crystal	case	functional	remark	result
bare Si0.5Ge0.5(100), with buckled dimers (p(2×2))	surface Ge atom (bonded to 2 Si and Ge, and to C of the adsorbate; 0.5 Å below the adsorbate-free surface's top heavy atom) beside intact adsorbed acetylacetone (enol), coverage 0.82 per nm²	HSE06 ΔSCF on r²SCAN+rVV10 geometries	one random arrangement of the alloy; a 3p hole stands in for the 3d one	binding energy Eb of the germanium 3d5/2 level with respect to the vacuum level of the surface without adsorbates (calibrated to one measured line) 33.92 eV; EB(Ge 3d5/2) − EB(substrate Ge 3d5/2) -0.02 eV
bare Ge(100), with buckled dimers (p(2×2))	surface Ge atom (bonded to 3 Ge, and to C of the adsorbate; 0.7 Å below the adsorbate-free surface's top heavy atom) beside reacted W(CO)6 (split into C5O5W (on Ge) and CO (on Ge)), coverage 0.78 per nm²	r²SCAN ΔSCF on r²SCAN+rVV10 geometries	its lab check passed, but had no case like this; a 3p hole stands in for the 3d one; other products may be lower	binding energy Eb of the germanium 3d5/2 level with respect to the vacuum level of the surface without adsorbates (calibrated to one measured line) 34.41 eV; EB(Ge 3d5/2) − EB(substrate Ge 3d5/2) 0.61 eV; initial-state Ge 3d5/2 chemical shift referenced to the substrate signal 0.41 eV; final-state (screening) contribution to the Ge 3d5/2 binding energy shift from the substrate line 0.20 eV
clean (111) surface of copper	Ge atom (in GeH3; bonded to 3 H, and to 3 Cu of the surface) of the adsorbed product of the step GeH4 → GeH3* + H*, coverage 1.14 per nm²	RPBE ΔSCF on r²SCAN+rVV10 geometries	its lab check passed, but had no case like this; a 3p hole stands in for the 3d one; the product may have lower forms	Ge 3d5/2 core-level binding energy relative to EF (calibrated against one experimental peak) 29.42 eV